DFT results

Task: estimate the r2SCAN+rVV10 result for SiH$_3$Cl on Ru(0001) bearing a (2×2) quarter layer of O at hcp sites (coverage 0.99 per nm², intact) (remark: at best metastable, as a reacted form is lower in r2SCAN+rVV10).
Answer: net Bader charge on the adsorbate 0.06 e and work function change on adsorption -0.73 eV